| Crystal | Space group | Case | Functional | Result |
|---|---|---|---|---|
| Na4CuPdF8 | P-1 | +1.6% biaxial strain in (100), no Poisson relaxation | r²SCAN | maximum site-projected spin moment 0.763 μ_B |
| In2PN | P-4m2 | under 2 GPa | GGA-PBEsol | V/N 19.6 A^3/atom |